Simulation summary

1. CaNi2O3(O2) (Pmmn), (0 0 1) slab, 2 O termination above Ca and O: r2SCAN tensile surface stress averaged over directions 0.0 N/m
2. Na2YbCdSb2 (Pmc21), (010) surface, ending in Na over Sb: r2SCAN+rVV10 tensile surface stress averaged over directions -0.2 N/m
3. LiSCN (Pnma), (011) surface, ending in S over Li: r2SCAN tensile surface stress averaged over directions 0.2 N/m
4. Rh2MoO6(0 0 1) surface (P4_2/mnm), Rh termination above 2 O: r2SCAN tensile surface stress averaged over directions -0.1 N/m
5. Ba5Ag2 (C2/c), (100) surface, ending in Ba over Ag: r2SCAN tensile surface stress averaged over directions 0.1 N/m
6. Ca2As(0 0 1) surface (I4/mmm), Ca termination above As: r2SCAN+rVV10 tensile surface stress averaged over directions 1.2 N/m
7. Au2InSn(0 0 1) surface (Pmmn), In termination above 2 Au: r2SCAN tensile surface stress averaged over directions -0.2 N/m
8. CaZnSi(10-12) surface (P6_3/mmc), ZnSi termination above 2 Ca: r2SCAN tensile surface stress averaged over directions 0.2 N/m
9. TeOF2(0 0 1) surface (P2_1), F termination above Te: r2SCAN tensile surface stress averaged over directions 0.0 N/m
10. La2Y2Sn2O(1 0 3) surface (I4/mmm), a half-occupied layer of Y termination above La: r2SCAN tensile surface stress averaged over directions 0.4 N/m
11. Y5Ir3(10-12) surface (P6_3/mcm), Ir termination above Y: r2SCAN tensile surface stress averaged over directions 1.0 N/m
12. VAu2 (Immm), (110) surface, ending in VAu2 over VAu2: r2SCAN tensile surface stress averaged over directions 2.0 N/m
13. C20H28CoNa2O26(1 1 1) surface (P-1), HO3 termination above CH5O: r2SCAN+U+rVV10 tensile surface stress averaged over directions 0.1 N/m
14. RuAl2(1 1 0) surface (I4/mmm), RuAl2 termination above RuAl2: r2SCAN tensile surface stress averaged over directions 2.6 N/m
15. MgRhCuAu(1 1 1) surface (Pmmm), MgRhCuAu termination above MgRhCuAu: r2SCAN tensile surface stress averaged over directions 1.7 N/m
16. dicalcium ruthenate(0 1 0) surface (P2_1/c), O termination above O and Ca2Ru: r2SCAN tensile surface stress averaged over directions -0.7 N/m
17. Zr3Pd4Bi2Sb2(0 0 1) surface (I-42m), a half-occupied layer of ZrBi2 termination above 2 Pd: r2SCAN tensile surface stress averaged over directions 0.9 N/m
18. ScPdZn(0 0 1) surface (Cmcm), a half-occupied layer of Zn termination above ScPd: r2SCAN tensile surface stress averaged over directions 1.1 N/m
19. SrCo2GeN(1 0 0) surface (Cmcm), SrCo2GeN termination above SrCo2GeN: r2SCAN tensile surface stress averaged over directions 0.8 N/m
20. BaSrGa2Si2(10-10) surface (P-3m1), a half-occupied layer of BaSr termination above GaSi: r2SCAN tensile surface stress averaged over directions 1.4 N/m
21. AgP15(1 -1 0) surface (P-1), P termination above 2 P, 2 P, P and P: r2SCAN+rVV10 tensile surface stress averaged over directions 0.0 N/m
22. Hf2Ti2C3 (C2/m), (201) surface, ending in Ti over C: r2SCAN tensile surface stress averaged over directions 1.9 N/m
23. CsP7(1 0 0) surface (Pbcm), P termination above 2 P: r2SCAN+rVV10 tensile surface stress averaged over directions 0.0 N/m
24. Ta2W (I4/mmm), (001) surface, ending in Ta over W: r2SCAN tensile surface stress averaged over directions 1.7 N/m
25. TlCuHfS3(0 1 0) surface (Cmcm), Tl termination above 2 S: r2SCAN tensile surface stress averaged over directions -0.2 N/m
26. rock-salt erbium monophosphide(1 1 0) surface, ErP termination above ErP: r2SCAN tensile surface stress averaged over directions 1.0 N/m
27. InGaBi2(1 1 0) surface (I-42d), Bi termination above InGa: r2SCAN+rVV10 tensile surface stress averaged over directions 0.6 N/m
28. TiVO4(1 1 0) surface (C2/m), O termination above O and V: r2SCAN+U tensile surface stress averaged over directions 2.2 N/m
29. LiGe(1 1 0) surface (I4_1/a), Li termination above Ge: r2SCAN tensile surface stress averaged over directions 1.2 N/m
30. La2Rh2Ga(1 1 0) surface (Cmce), a half-occupied layer of Ga termination above LaRh: r2SCAN tensile surface stress averaged over directions 1.0 N/m
31. diarsenic pentasulfide(1 0 0) surface (Fdd2), AsS termination above S: r2SCAN+rVV10 tensile surface stress averaged over directions -0.3 N/m
32. Sc4TiN4(0 0 1) surface (I4/m), Sc4TiN4 termination above Sc4TiN4: r2SCAN tensile surface stress averaged over directions 3.2 N/m